HSE06 + SOC run on BaZn2P2 in I4/mmm, holes finished: Seebeck coefficient S at T = 900 K and doping concentration 1e+18 cm⁻³ = 27 μV K⁻¹, Seebeck coefficient S at T = 900 K and doping concentration 1e+19 cm⁻³ = 369 μV K⁻¹, Seebeck coefficient S at T = 900 K and doping concentration 1e+20 cm⁻³ = 241 μV K⁻¹, Seebeck coefficient S at T = 900 K and doping concentration 1e+21 cm⁻³ = 140 μV K⁻¹
r²SCAN + SOC run on Cu2AgSbSe4 in I-42m, holes in the valence band (remark: The undoped crystal's own electrons and holes change the coefficient by 10 μV/K or more up to 10²⁰ per cm³ at 300 K, up to 10²⁰ at 600 K and up to 10²¹ at 900 K, and the second set's often at heavier doping and lower temperature too. Those values, of which some even have their sign reversed, hang on the overlap, and on giving electrons and holes the same relaxation time. r2SCAN can close a real gap) finished: Seebeck coefficient S at T = 900 K and doping concentration 1e+18 cm⁻³ = 30 μV K⁻¹, Seebeck coefficient S at T = 900 K and doping concentration 1e+19 cm⁻³ = 34 μV K⁻¹, Seebeck coefficient S at T = 900 K and doping concentration 1e+20 cm⁻³ = 68 μV K⁻¹, Seebeck coefficient S at T = 900 K and doping concentration 1e+21 cm⁻³ = 133 μV K⁻¹
r²SCAN + SOC run on AgAlTeS in I212121, holes finished: Seebeck coefficient S at T = 900 K and doping concentration 1e+18 cm⁻³ = 730 μV K⁻¹, Seebeck coefficient S at T = 900 K and doping concentration 1e+19 cm⁻³ = 532 μV K⁻¹, Seebeck coefficient S at T = 900 K and doping concentration 1e+20 cm⁻³ = 340 μV K⁻¹, Seebeck coefficient S at T = 900 K and doping concentration 1e+21 cm⁻³ = 170 μV K⁻¹
HSE06 + SOC run on SrCuTaS4 in P21/m, electrons finished: Seebeck coefficient S at T = 900 K and doping concentration 1e+18 cm⁻³ = -778 μV K⁻¹, Seebeck coefficient S at T = 900 K and doping concentration 1e+19 cm⁻³ = -579 μV K⁻¹, Seebeck coefficient S at T = 900 K and doping concentration 1e+20 cm⁻³ = -381 μV K⁻¹, Seebeck coefficient S at T = 900 K and doping concentration 1e+21 cm⁻³ = -185 μV K⁻¹
r²SCAN + SOC run on In3CuSb2Te2 in P-4m2, electron carriers (remark: The undoped crystal's own electrons and holes change the coefficient by 10 μV/K or more up to 10¹⁸ per cm³ at 600 K and up to 10¹⁹ at 900 K, and the second set's often at heavier doping and lower temperature too. Those values hang on the gap, and on giving electrons and holes the same relaxation time. r2SCAN usually makes a gap too narrow) finished: Seebeck coefficient S at T = 900 K and doping concentration 1e+18 cm⁻³ = -116 μV K⁻¹, Seebeck coefficient S at T = 900 K and doping concentration 1e+19 cm⁻³ = -157 μV K⁻¹, Seebeck coefficient S at T = 900 K and doping concentration 1e+20 cm⁻³ = -135 μV K⁻¹
HSE06 + SOC run on silver indium telluride in P-4m2, electron carriers finished: Seebeck coefficient S at T = 900 K and doping concentration 1e+18 cm⁻³ = -270 μV K⁻¹, Seebeck coefficient S at T = 900 K and doping concentration 1e+19 cm⁻³ = -203 μV K⁻¹, Seebeck coefficient S at T = 900 K and doping concentration 1e+20 cm⁻³ = -127 μV K⁻¹
r²SCAN + SOC run on Cu2YLaO4 in P-3m1, electron carriers finished: Seebeck coefficient S at T = 900 K and doping concentration 1e+18 cm⁻³ = -738 μV K⁻¹, Seebeck coefficient S at T = 900 K and doping concentration 1e+19 cm⁻³ = -540 μV K⁻¹, Seebeck coefficient S at T = 900 K and doping concentration 1e+20 cm⁻³ = -342 μV K⁻¹, Seebeck coefficient S at T = 900 K and doping concentration 1e+21 cm⁻³ = -153 μV K⁻¹
HSE06 + SOC run on Mg2BaLi2Ge2 in R-3m, holes in the valence band finished: Seebeck coefficient S at T = 900 K and doping concentration 1e+18 cm⁻³ = -45 μV K⁻¹, Seebeck coefficient S at T = 900 K and doping concentration 1e+19 cm⁻³ = -39 μV K⁻¹, Seebeck coefficient S at T = 900 K and doping concentration 1e+20 cm⁻³ = 21 μV K⁻¹, Seebeck coefficient S at T = 900 K and doping concentration 1e+21 cm⁻³ = 74 μV K⁻¹